Q: What does HSE give for an arsenic substitutional on germanium in TiVGe in P4/nmm (1-in-8 replacement)?
A: The density of states within about 0.4 eV of the Fermi level is 0.380 states/eV per atom.

Task: estimate the r²SCAN result for a neutral vacancy on the oxygen sublattice (next to 2 Ga and 4 Mg) in Mg₆CuGaO₈ in P4/mmm (periodic cell with 32 atoms).
Answer: density of states within about 0.4 eV of the Fermi level 0.083 states/eV per atom

Task: estimate the HSEsol result for a neutral vacancy on the strontium sublattice (next to 5 Pd and 3 Si) in Sr₃Pd₃Si in P1̄ (periodic cell with 28 atoms).
Answer: density of states within about 0.4 eV of the Fermi level 0.369 states/eV per atom

Task: estimate the HSE result for Bi substituting for Nb (4-fold site) in Nb5Si3 in Fmmm (1 in 20).
Answer: density of states within about 0.4 eV of the Fermi level 0.387 states/eV per atom